Calculated properties

copper substituting for aluminum at the coincidence interface of NiAl(110) with N-terminated wurtzite-type AlN(000-1) (minimum-energy site, areal solute density 1/0.93 nm⁻², commensurate 8:11 surface cells, θ = 12.4°, ε(AlN) = 3.7%, -2.7%) was studied in r2SCAN (remark: an idealized interface, with no sites tried inside the AlN), where its shortest Cu-Ni distance from the solute equals 2.37 Å, its shortest Cu-Al distance from the solute equals 2.40 Å, its Bader charge of the Cu solute equals -0.43 e and its Voronoi volume of the Cu solute equals 13.4 Å³.